Computed values

When monoclinic YBiO$_{4}$ (yttrium bismuth oxide) (No. 13) is calculated with r2SCAN meta-GGA, the bulk modulus is 134 GPa.